DFT results

With r2SCAN meta-GGA, we obtain for hexagonal ScRuSi (P-62m) an average C_abs/V of a small sphere in water (λ = 700–1350 nm) of 2.5 μm² per μm³ and an average C_abs/V of a small sphere in water (λ = 400–700 nm) of 11.1 μm² per μm³.
Calculations on orthorhombic CaIn7Sn (Fmm2) (wavelength: 633, thickness: 10) with DFT (PBEsol) yield an average C_abs/V of a small sphere in water (λ = 700–1350 nm) of 1.4 μm² per μm³ and a mean imaginary relative permittivity ε″ due to interband transitions in the 800–2500 nm range of 86.1.
Calculations on CaLu2Pd3 (P4/mmm) with r2SCAN meta-GGA yield an average C_abs/V of a small sphere in water (λ = 700–1350 nm) of 4.5 μm² per μm³ and an average C_abs/V of a small sphere in water (λ = 400–700 nm) of 39.7 μm² per μm³.
Calculations on orthorhombic Rh2IrPt4Cu2 (Immm) (wavelength: 633, thickness: 10) with DFT (PBEsol) yield an average C_abs/V of a small sphere in water (λ = 700–1350 nm) of 2.0 μm² per μm³ and a mean imaginary relative permittivity ε″ due to interband transitions in the 800–2500 nm range of 91.2.
Calculations on orthorhombic NaSrNiGa (Cmcm) with r2SCAN meta-GGA yield an average C_abs/V of a small sphere in water (λ = 700–1350 nm) of 8.9 μm² per μm³ and an average C_abs/V of a small sphere in water (λ = 400–700 nm) of 48.9 μm² per μm³.
With r2SCAN meta-GGA, we obtain for cubic LiMgPt (F-43m) an average C_abs/V of a small sphere in water (λ = 700–1350 nm) of 7.7 μm² per μm³ and an average C_abs/V of a small sphere in water (λ = 400–700 nm) of 25.4 μm² per μm³.
With r2SCAN meta-GGA, we obtain for trigonal Pd2Ga3 (P-3m1) an average C_abs/V of a small sphere in water (λ = 700–1350 nm) of 6.6 μm² per μm³ and an average C_abs/V of a small sphere in water (λ = 400–700 nm) of 14.0 μm² per μm³.
With r2SCAN+rVV10, we obtain for Nb4Tc3Pd (Im-3m) an average C_abs/V of a small sphere in water (λ = 700–1350 nm) of 4.0 μm² per μm³ and an average C_abs/V of a small sphere in water (λ = 400–700 nm) of 7.7 μm² per μm³.